DFT (r2SCAN) run on Si (space group Fd-3m), Si on an interstitial site at the Shockley partial with a 90° angle between Burgers vector and dislocation line, Burgers vector 1/6⟨112⟩, line along ⟨110⟩, glide plane (111), core structure: glide set, with the single-period reconstruction, one defect per 15.4 Å of line (remark: not checked against measurements) finished: ε(0/-1) − E_VBM,bulk at the core = 0.54 eV, Fermi level above the bulk VBM at which the defect in the bulk changes between charge states +2 and +1 = 0.42 eV, Fermi level above the bulk VBM at which the defect in the bulk changes between charge states +1 and 0 = 0.47 eV
DFT (r2SCAN) run on GaP (space group F-43m), S_P at the P core of the 30° Shockley partial dislocation, Burgers vector 1/6⟨112⟩, line along ⟨110⟩, glide plane (111), core structure: glide set, with its core atoms paired along the line, one defect per 15.4 Å of line (remark: not checked against measurements; includes the potential of a charged line, which depends on the cell) finished: ε(+1/-1) − E_VBM,bulk at the core = 0.33 eV
HSE06 on r2SCAN geometries run on AlSb (space group F-43m), C substituting for Sb at the Al core of a 30° Shockley partial, Burgers vector 1/6⟨112⟩, line along ⟨110⟩, glide plane (111), core structure: glide set, with its core atoms paired along the line, one defect per 17.5 Å of line (remark: not checked against measurements; includes the potential of a charged line, which depends on the cell) finished: ε(+1/-1) − E_VBM,bulk at the core = 0.69 eV
DFT (r2SCAN) run on SiC (space group F-43m), substitutional Ni on the Si site at the Si core of a Lomer dislocation, Burgers vector 1/2⟨110⟩, line along ⟨110⟩, glide plane (001), core structure: 5/7 ring, one defect per 12.3 Å of line (remark: not checked against measurements; the crystal between the cell's cores is strongly sheared) finished: ε(+1/0) − E_VBM,bulk at the core = 0.75 eV, ε(0/-1) − E_VBM,bulk at the core = 1.11 eV, Fermi level above the bulk VBM at which the defect in the bulk changes between charge states +2 and +1 = 0.03 eV, Fermi level above the bulk VBM at which the defect in the bulk changes between charge states +1 and 0 = 0.41 eV, Fermi level above the bulk VBM at which the defect in the bulk changes between charge states 0 and -1 = 0.86 eV